{"compound": "O_i in a-InGaZnO₄ (quench rate 270 K/ps)", "system": "at a site where it rests at charge 0 as a peroxide ion, with O bonded to Zn at 2.00 Å, In at 2.07 Å, Ga at 2.30 Å, and O bonded to Ga at 1.95 Å, In at 2.31 Å, In at 2.56 Å, Fermi level at the conduction band minimum, against ½O2", "method": "DD-PBE0", "remark": "a learned potential made the glass; not checked against measurements, and a related check on crystals missed; one site in one model; includes a lasting rearrangement of the glass", "formation energy (charge -2) [eV]": -1.69}
{"compound": "Cu(111) (clean surface)", "system": "reaction SiMe3(NHSiMe3) → C6H18NSi2* + H* (by C-H scission; SiMe3(NHSiMe3) = hexamethyldisilazane), surface cell area 0.88 nm²", "method": "rev-vdW-DF2//r2SCAN+rVV10", "remark": "not checked against measurements", "reaction energy (from the separated reactants to the adsorbed products) [eV]": -0.04}